Simulation summary

SnMnCa2Se4 [P2/m, no. 10], neutral vacant Ca site (site 2 of 2), simulation box of 32 atoms by DD-RSH-CAM (remark: doubtful: the moment doesn't fit the electron count, so bands are partly filled on this k-mesh) => computed widest band gap in the vicinity of the Fermi level 1.904 eV, computed energy separation between the highest filled and lowest empty states 0.000 eV, total magnetic moment per cell 19 μ_B, largest single-site spin moment (m_max) 4.670 μ_B